First-principles data

crystal  space group  system  method  result
NiAlGe  F-43m  at 8 GPa  hybrid DFT (HSE06)  softest optical mode frequency at q = 0 (negative if unstable) 235.9 cm⁻¹
MgNb2Si2  P4/mbm  on the lattice of MgMo2Si2  LDA (VWN)  electronic density of states near the Fermi level (within about 0.2 eV) 0.691 states/eV per atom
rhombohedral ZnAlPSe  R3m, rhombohedral  -  PET-OMat-S (machine-learned potential)  softest optical mode frequency at q = 0 (negative if unstable) 78.21 cm⁻¹
orthorhombic PtTiCu2  Cmmm, orthorhombic  -  HISS  electronic density of states near the Fermi level (within about 0.2 eV) 0.334 states/eV per atom; average Fermi velocity 5.920 10⁵ m/s
Sn2GeSi  R3m  -3% biaxial strain in the (0001) plane  DFT (r2SCAN)  strain perpendicular to the (0001) plane 1.353 %
tetragonal CaCo2Si2N  I4/mmm, tetragonal  -  DFT (LDA)  softest optical mode frequency at q = 0 (negative if unstable) 148.6 cm⁻¹
orthorhombic Ga5N4P  Imm2, orthorhombic  -  DFT (r2SCAN)  crystal density 5.633 g/cm^3; avg. NN distance r_NN 1.989 angstrom; unit-cell edge length a 3.311 angstrom; b 16.68 angstrom; lattice parameter c 4.649 angstrom; mean interatomic distance between gallium and its 2 nearest neighbouring atoms 1.973 angstrom
rhombohedral HgZn3S3Se  R3m, rhombohedral  -  SOGGA  volume per atom 21.2 A^3/atom